PET-OMat-S (machine-learned potential) run on VMo₂C₂ (vanadium molybdenum carbide) (R3̄m, rhombohedral), (112̄0)-oriented surface, d_slab = 7.4 Å finished: surface energy γ = 2.79 J/m²
HSEsol run on GaSiO₃ (101̄0) (P3̄1m, trigonal), d_slab = 8.1 Å finished: ionization energy = 8.24 eV
PET-OMat-S (machine-learned potential) run on Hf5Bi4 (I4/m), (001) surface, 7.6 Å film finished: surface energy γ = 1.13 J/m²
DFT-PBEsol run on Co2MoSi3 (R3m) (remark: without LO-TO splitting) finished: highest optical phonon frequency at Γ = 389 cm-1
revTPSS run on HfTi2ZrO8 (I-4) (remark: doubtful: it includes the strain energy of another functional's geometry) finished: heat of formation = -3.25 eV/atom
SevenNet-0 (machine-learned potential) run on La₂YSc intermetallic (R3m, rhombohedral), (112̄0)-oriented surface, d_slab = 3.5 Å finished: surface energy γ = 0.68 J/m²
DFT (LDA) run on RhPt₄ intermetallic (R3̄m, rhombohedral), (101̄1)-oriented surface, d_slab = 7.1 Å finished: density of states N(E) averaged over approximately E_F ± 0.2 eV = 1.788 states/eV per atom
DFT-r2SCAN run on HP3-silicon(IV) sulfide, Ga substituting for Si (Ga_{Si}), 1 in every 8 substituted (remark: doubtful: the moment doesn't fit the electron count, so bands are partly filled on this k-mesh) finished: total magnetic moment per cell = 0.713 Bohr magnetons, maximum local spin moment = 0.064 Bohr magnetons